free-standing (001) slab of monoclinic (P21/c) HfO2 with 6 cation layers, (2×1) slab cell, clean, 2 Sm-for-Hf substitution and 1 V_O per 53 Å² surface unit cell, dopants at the slab centre
functional: r2SCAN+rVV10
remark: not checked against measurements; the doped film is only metastable
effective coordination number averaged over Sm sites: 6.4
mean Sm bond distance: 2.327 Å
mean Sm Bader charge: 2.15 e
smallest samarium–samarium spacing: 6.00 Å
separation of the closest Sm–V_O pair: 1.95 Å
mean change of the bond vectors well away from the dopants: 0.10 Å